Computed values

According to PBE0+SOC, monoclinic Be2Zn4TeSe5 (Cm, no. 8) has a formation energy referenced to the P3m1 phases of BeZn2Te3 and BeZn2Se3 of 32.65 meV per atom.